First-principles data

O-site N near the a-Al$_2$O$_3$/a-InGaZnO$_4$ interface, layer: amorphous InGaZnO$_4$, distance from interface 2: 6.6 Å, bonded atoms: 2 Ga + 1 In + 1 Zn
functional: HSE06 hybrid DFT
remark: one site in one model; a metastable level; the glass itself may hold the carrier; includes a wider rearrangement of the stack; not converged with the cell's size; an unsure charge correction; its depth differs with its charge; this method missed its lab check
trap energy E$_T$ − E$_V$ for the +3/+2 transition, with respect to the a-InGaZnO$_4$ valence band: 2.27 eV
E$_{CBM}$(a-InGaZnO$_4$) − ε(+3/+2): 0.35 eV
trap energy E$_T$ − E$_V$ for the +3/+2 transition, with respect to the a-Al$_2$O$_3$ valence band: 2.21 eV
E$_{CBM}$(a-Al$_2$O$_3$) − ε(+3/+2): 3.23 eV
trap energy E$_T$ − E$_V$ for the +2/+1 transition, with respect to the a-InGaZnO$_4$ valence band: 1.93 eV
E$_{CBM}$(a-InGaZnO$_4$) − ε(+2/+1): 0.70 eV